Calculated properties

Within r2SCAN+U, Rb2CrO3 (space group C2/c) is found to have an enthalpy of formation of -1.99 eV atom⁻¹. Within r²SCAN, Hf2Pt9Cu (space group #123) is found to have an enthalpy of formation of -0.82 eV atom⁻¹. Within r²SCAN, ThNi2Ge2 (space group #139) is found to have an unscreened Drude plasma energy of 4.81 eV, a lowest of the three principal unscreened plasma energies of 4.24 eV, a lowest plasmon frequency of 16.00 eV, a solar energy absorption of an opaque layer of 49 %, a daylight transmission at 10 nm thickness of 30 % and a hyperbolic spectral bandwidth Δ(ħω) of 0.00 eV. Within HSE, CsLiSnS2 (space group C2/m) is found to have a calculated smallest valence-to-conduction band separation at the same k-point of 2.30 eV, a calculated E_gap with SO coupling of 2.05 eV and a calculated lowest direct bandgap including spin-orbit interaction of 2.28 eV. NaFeGe2O6 (space group #15) was studied in r2SCAN+U, where its per-atom electron population of the occupied Fe(3d) states equals 5.6, its mean energy of the filled iron 3d states measured from the valence band edge equals -5.39 eV, its per-atom electron population of the occupied Ge(4s) states equals 0.5, its mean energy of the filled germanium 4s states measured from the valence band edge equals -7.39 eV, its per-atom electron population of the occupied Ge(4p) states equals 1.0 and its mean energy of the filled germanium 4p states measured from the valence band edge equals -4.21 eV. Within r²SCAN, SrPt3Ge2 (space group #194) is found to have an electric field gradient V_zz at Sr of -2.46 ×10²¹ V/m², a Sr-site field-gradient asymmetry parameter of 0.00, a modulus of the strontium nuclear quadrupole coupling e²Qq/h of 18.1 MHz, a highest ν_NQR(Sr) of 3.02 MHz, an electric field gradient V_zz at Ge of 7.84 ×10²¹ V/m² and a Ge-site field-gradient asymmetry parameter of 0.00. BaBiPtO6 (space group #149) was studied in r²SCAN, where its modulus of the Pt atomic spin moment with SO coupling equals 0.25 μB and its net μ_spin (SOC) equals 0.78 μB per formula unit. Within r2SCAN+U, RbTiP2O7 (space group #14) is found to have a shortest P–O bond length of 1.51 angstrom, a shortest Ti–O bond length of 1.96 angstrom and a shortest Rb–O bond length of 2.88 angstrom.